First-principles data

We ran HSE06 on a defect pair of Lu on the Hf site and N on the O site in monoclinic HfO₂ and found that its binding energy (positive if they attract) (Lu_Hf(-1) + N_O(-1) → Lu_Hf–N_O(-2)) is -0.40 eV.